We ran r²SCAN on Ga3P2As (Cm, no. 8) and found that its lattice parameter a is 14.50 angstrom, its cell parameter along the b axis is 3.892 angstrom and its length of lattice vector c is 9.302 angstrom. When a neutral Mg-on-Mn antisite in Li2MgMn3O8 (R-3m) (56-atom cell) is calculated with r²SCAN, the M_tot per cell is 31 μ_B and the largest atomic spin magnetic moment is 2.561 μ_B. When a neutral Ca-on-Mo antisite (site 2 of 2) in CaPbMo2O8 (I-4, no. 82) (24-atom cell, from the pure elements) is calculated with GGA-PBEsol, the ΔE_f is 4.5 eV. We ran GGA-PBEsol on TiAlN2 (P3m1, no. 156) and found that its bulk modulus K is 200 GPa. We ran r2SCAN+rVV10 on a (100) slab of TiMo2RuN2 (Imm2, no. 44) (4.2 Å film) and found that its density of electronic states g(E) within roughly 0.2 eV on either side of the Fermi level is 0.800 states/eV per atom. We ran PET-OMAD-S (machine-learned potential) on ordered Hg0.5Zn0.5Se0.5Te0.5 (R3m, no. 160) and found that its cell volume per atom is 28 A^3/atom. We ran GGA-PBE on Hf2Zr3TaN6 (P3m1, no. 156) and found that its density of electronic states g(E) within roughly 0.4 eV on either side of the Fermi level is 0.292 states/eV per atom. We ran LDA on CoSnCl6 (R3, no. 146) and found that its calculated energy gap is 0.0 eV.